First-principles data

Task: estimate the PBEsol result for Ni$_2$TaMg in P4/mmm, #123.
Answer: single-crystal elastic constant C13 72.29 GPa, single-crystal elastic constant C33 170.6 GPa, single-crystal elastic constant C44 51.72 GPa, ν$_H$ 0.299, longitudinal wave velocity of the polycrystalline aggregate 4.524 km/s and transverse sound velocity v$_t$ of the polycrystalline aggregate 2.424 km/s

Q: What does rVV10 give for NiPd$_3$Mn$_4$ in I4/mmm, #139?
A: The single-crystal elastic constant C13 is 132.2 GPa, the single-crystal elastic constant C33 is 158.1 GPa, the single-crystal elastic constant C44 is 82.93 GPa, the maximum local spin moment is 3.879 μB, the spin-orbit-induced magnetic anisotropy energy (positive for an easy axis) is -0.040 meV atom⁻¹ and the MAE density (easy axis if positive) is -0.434 MJ/m³.

Task: estimate the vdW-DF2 result for Pb$_2$BaTe$_3$ in P$\bar{3}$m1, #164.
Answer: single-crystal elastic constant C13 25.86 GPa, single-crystal elastic constant C33 49.06 GPa, single-crystal elastic constant C44 28.11 GPa, ν$_H$ 0.264, longitudinal wave velocity of the polycrystalline aggregate 3.050 km/s and transverse sound velocity v$_t$ of the polycrystalline aggregate 1.726 km/s

Task: estimate the PBEsol result for Na$_2$CsAsSe$_4$ in I$\bar{4}$2m, #121.
Answer: single-crystal elastic constant C13 11.19 GPa, single-crystal elastic constant C33 22.57 GPa, single-crystal elastic constant C44 4.61 GPa, ν$_H$ 0.348, longitudinal wave velocity of the polycrystalline aggregate 2.720 km/s and transverse sound velocity v$_t$ of the polycrystalline aggregate 1.313 km/s

Q: What does r²SCAN give for As$_2$O$_3$ in P$\bar{4}$2$_1$c, #114?
A: The single-crystal elastic constant C13 is 3.25 GPa, the single-crystal elastic constant C33 is 112.4 GPa, the single-crystal elastic constant C44 is 6.44 GPa, the ν$_H$ is 0.191, the longitudinal wave velocity of the polycrystalline aggregate is 2.693 km/s and the transverse sound velocity v$_t$ of the polycrystalline aggregate is 1.664 km/s.
Experiment gives As2O3 (amorphous) a Poisson's ratio of 0.32.

Task: estimate the r²SCAN result for Sc$_2$BeSiN$_4$ in I$\bar{4}$2m, #121.
Answer: single-crystal elastic constant C13 135.9 GPa, single-crystal elastic constant C33 263.5 GPa, single-crystal elastic constant C44 46.21 GPa, ν$_H$ 0.363, longitudinal wave velocity of the polycrystalline aggregate 8.389 km/s and transverse sound velocity v$_t$ of the polycrystalline aggregate 3.895 km/s

Task: estimate the HSE06 result for NbMoGa6 in P4/mmm.
Answer: single-crystal elastic constant C13 62.83 GPa, single-crystal elastic constant C33 279.5 GPa, single-crystal elastic constant C44 87.88 GPa, maximum local spin moment 0.914 μB, ν$_H$ 0.232 and longitudinal wave velocity of the polycrystalline aggregate 5.677 km/s

Q: What does HSE12s give for VAg$_3$SSe$_3$ in R3m, #160?
A: The single-crystal elastic constant C13 is 15.38 GPa, the single-crystal elastic constant C33 is 29.55 GPa, the single-crystal elastic constant C44 is 10.91 GPa, the ν$_H$ is 0.312, the longitudinal wave velocity of the polycrystalline aggregate is 2.578 km/s and the transverse sound velocity v$_t$ of the polycrystalline aggregate is 1.347 km/s.